At the HSE06@PBE level, an ultrathin sheet of MoSSe (under +1% of biaxial strain in its plane) (remark: doubtful) shows a valence band maximum below the vacuum level of 5.47 eV.